First-principles data

An O atom (neighbours Zn at 1.91 Å (which has 3 O), Zn at 1.94 Å (3 O), Zn at 1.95 Å (5 O), Zn at 1.95 Å (4 O); 2.49 Å from the defect) at an O vacancy holding one H (charge -1; as H on metal; the missing O was bonded to 4 Zn; nearest metals Zn at 1.4 Å, Zn at 1.6 Å, Zn at 1.8 Å, Zn at 2.2 Å and Zn at 3.6 Å) in amorphous Ga-Zn oxide (Ga:Zn = 1:5) was studied in LAK ΔSCF on r2SCAN geometries (remark: not checked against measurements; a learned potential made the glass; metals trap two of the electrons, and in HSE06 such forms are almost never as stable as charge +1; without the cell's charged background, about 0.2 eV higher per unit of positive charge), where its core-level O 1s binding-energy shift (relative to its element's mean in the defect-free film) equals -0.34 eV.
Within HSE06 ΔSCF, an O atom (bonded to 2 Si at 1.61 to 1.65 Å with an angle of 148°; 2.2 Å from the defect's centre; 1.1 Å into the amorphous SiO2 from the Si0.75Ge0.25/SiO2 interface at the channel's upper face) at an O vacancy (charge 0; at the Si0.75Ge0.25/SiO2 interface at the channel's upper face) in a stack of HfO2/SiO2 on Si0.75Ge0.25(001) strained to Si (remark: atoms' shifts narrowly missed their lab check; one small model of the interface; the alloy is an ordered stand-in) is found to have a core-level O 1s binding-energy shift (relative to the same atom without the defect) of -0.08 eV.
The N–C complex (N<sub>O</sub>–C<sub>Al</sub>) in alpha-aluminum(III) oxide (space group R-3c) (charge 0, atom: O with 1 C at 1.36 Å and 2 Al at 1.97 to 2.21 Å, 1.4 Å from the defect) was studied in r2SCAN ΔSCF (remark: such values missed their lab check), where its core-level O 1s binding-energy shift (relative to the perfect crystal) equals 1.71 eV, its initial-state part of the O 1s shift (relative to the perfect crystal) equals 1.97 eV and its final-state (screening) part of the O 1s shift (relative to the perfect crystal) equals -0.26 eV.
An O atom (bonded to 2 Si at 1.61 to 1.63 Å with an angle of 170°; 1.4 Å into the amorphous SiO2 from the interface) in a stack of amorphous SiO<sub>2</sub> film on a β-Ga<sub>2</sub>O<sub>3</sub>(-201) substrate was studied in HSE06 ΔSCF (remark: atoms' shifts narrowly missed their lab check; one small model of the interface; includes this model's interface dipole), where its core-level O 1s binding-energy shift (relative to the mean line inside the β-Ga2O3) equals 1.45 eV.